Computed values

$\mathrm{Nb_{i}}$ in monoclinic AlNbO$_{4}$ was studied in r²SCAN with HSE06 band edges, where its unpaired electron count at charge 0 equals 1.
kesterite-type Cu$_{2}$ZnSnS$_{4}$ was studied in MS2, where its calculated band-gap energy equals 0.3 eV.
Within HSE, LiMn$_{5}$Br$_{12}$ in C2/m, monoclinic is found to have a calculated band-gap energy of 0.2 eV.
Pm$\bar{3}$m Fe$_{4}$N(100) covered by I4$_{1}$md NbP(001) was studied in r²SCAN+rVV10 (remark: the work of separation and contact potential missed their lab checks), where its work of separation equals 3.81 J/m², its shortest nearest-neighbour distance across the interface equals 2.22 Å and its Φ(NbP) − Φ(Fe$_{4}$N) equals 0.43 eV.
O on N's site in Mg2AsN3 in Cmc21 (site 8b at 0.15 0.19 0.41, in equilibrium with the phases into which the crystal would decompose) was studied in r²SCAN with HSE06 band edges, where its defect formation energy at the valence band maximum (q = +1) equals -0.57 eV.
Within r²SCAN + spin-orbit coupling, MnNiRh$_{6}$ in P4/mmm, tetragonal is found to have a μ$_{orb}$ of Mn (spins ∥ c) of 0.023 μ_B and an orbital moment per Mn atom (M ∥ a) of 0.029 μ_B.
Fe-P-B glass (15 at.% P and 9 at.% B, balance Fe) was studied in r²SCAN (remark: a learned potential made the glass), where its elastic modulus equals 154.832 GPa.
Within r²SCAN, the 197Au Mössbauer spectrum of ZrTiAuN in Cmcm is found to have a Mössbauer quadrupole splitting of gold of 3.13 mm/s, a gold electric field gradient (V$_{zz}$) of 29.2 ×10²¹ V/m² and a η of the EFG at Au of 0.26.